DFT results

Within r2SCAN, P substituting for Al at the coincidence interface of RuAl(110) with Ta-terminated WC-type TaN(0001) (one solute atom per 1.51 nm², matched at 6:10 surface cells, rotated by 24.7°, TaN strained by 1.6% and -0.5%) (remark: not checked against measurements; an idealized interface, with no sites tried inside the TaN; the host has moments that may be an artifact; may not be fully relaxed; the conductor would break within itself first) is found to have a solute energy on the TaN fracture surface minus that on a substitutional site in bulk RuAl of 0.70 eV.